Task: estimate the DFT-r2SCAN result for ML NbOCl2 (structure type: NbOI2) (+4% along the halogen-bridged axis, metal-oxygen chain axis held at its value, relaxed from the polar configuration) (remark: the same calculation in r2SCAN+rVV10 missed its lab check).
Answer: chain-axis polar displacement of the metal ions 0.130 Å